formula, space group, functional, result
RbCrSe2, R3m, HSE, maximum spin magnetic moment on a single atom 3.221 Bohr magnetons
Cu3Sn, I4/mmm, SG4, DOS within ~0.2 eV of E_F 0.236 states/eV per atom